Simulation summary

trigonal TaTi2C3 (space group P-3m1) by r2SCAN+SOC -> density of states within about 0.4 eV of the Fermi level 0.241 states/eV per atom
Cs2CuMnI2Cl4 (space group Fmmm) by DFT-r2SCAN -> energy of formation -1.48 eV/atom
monoclinic Mo2Rh2Pt5 (space group C2/m), (001) slab, 15.6 Å film by DFT (LDA) -> work function 5.11 eV
YPt4GaAl2 (space group R-3m), neutral Ga vacancy, 32-atom cell by DFT-r2SCAN -> mean outward shift of the defect site's first shell of neighbours -0.064 Å, largest shift of a host atom 0.193 Å